Calculations on Fe3MoAl2 (P3m1) with DFT (LDA) (remark: doubtful: it includes the strain energy of another functional's geometry) yield a formation energy referenced to the P-3m1 phases of Fe2Al and Mo2Al of 83.30 meV/atom.